| Compound | Space group | Method | Mean atomic volume [Å3/atom] |
|---|---|---|---|
| monoclinic W₂AlCuO₈ | C2/c | DFT (PBE) | 10.7 |
| trigonal Al₃InSc₂N₆ | P3m1 | MACE-MPA-0 (machine-learned potential) | 12.7 |